formula, space group, system, method, remark, result
wurtzite AlN, P63mc, "Ge on Al's site next to a vacancy of Al, charge -1, spin 1/2, about Cs symmetry, nucleus: N with 3 Al at 1.79 to 1.80 Å, 3.4 Å from the atom with the most spin, mean of 2 alike", DD-PBE0 on HSE06 geometries, -, isotropic hyperfine parameter A_iso of ¹⁴N 3.72 MHz; nitrogen-14 anisotropic hyperfine parameter (A∥ − a)/2 2.04 MHz; spin-up minus spin-down electron count in the atom's Voronoi cell 0.038 electrons
HfB2 (hafnium diboride), "P6/mmm, no. 191", Ag on the B site (AgB), PBEsol on r²SCAN geometries, not checked against measurements; may not be converged with the cell's size, dissolution energy of Ag with elemental bulk Ag and B as reference states 5.86 eV